Simulation summary

OFR2 predicts that HfZrVSe6 (P312) has a magnetic moment of 0.13 Bohr magnetons per atom.

SCAN gives Ru2CoNiAl4 (P4/mmm) (P4/mmm-type order, 100% pairs of dissimilar atoms) an average DOS within approximately ±0.4 eV of the Fermi level of 0.254 states/eV per atom.

DFT-r2SCAN gives Sr2CuP2O8 (C2/m) (remark: doubtful: two programs disagree under PBEsol) a calculated electronic band gap of 1.31 eV.

DFT-PBEsol predicts that γ-MnS (P63mc) (90° magnetic spiral) has a magnetic moment of 0.00 Bohr magnetons per atom.

DFT-PBEsol gives BeHg3S4 (I-42m) an elastic tensor component C13 of 58.70 GPa, an elastic tensor component C33 of 85.30 GPa, an elastic tensor component C44 of 31.06 GPa, a νH of 0.348, a polycrystalline longitudinal elastic wave velocity vl of 3.762 km/s and a transverse wave speed cT in a polycrystalline solid of 1.815 km/s.

MACE-MPA-0+D3(BJ) (machine-learned potential) predicts that Ag3AsO3 (R3c) (+0.75% (0001) biaxial strain) has a volume per atom of 14.0 Å^3/atom.

HSE06+D3 gives CBr4 (I-42m) (under 3 GPa pressure) a calculated electronic band gap of 3.65 eV.

SCAN0 gives LiAgCrO4 (I-4) a calculated lowest direct bandgap of 4.119 eV.